Computed values

crystal & symmetry & method & result \\
\hline
CoCrO4 & Cmcm & hybrid DFT (HSE06) & highest vibration at Γ, without the longitudinal shift, in HSE06 1024 cm⁻¹; scattering efficiency of the strongest Raman line above 50 cm⁻¹ in HSE06 1289.9 10⁻⁹ per cm and steradian; scattering efficiency of all the Raman lines above 50 cm⁻¹, longitudinal ones aside, in HSE06 4048.6 10⁻⁹ per cm and steradian; share of the strongest Raman line in the spectrum's area, in HSE06 32 % \\
BaCu2O2 & I41/amd & hybrid DFT (HSE06) & highest vibration at Γ, without the longitudinal shift, in HSE06 607 cm⁻¹; strength of the strongest infrared line in HSE06 539 km/mol per formula unit; strength per volume of all the infrared lines in HSE06 20.68 km/mol per Å³; share of the strongest infrared line in the strength of all, in HSE06 31 % \\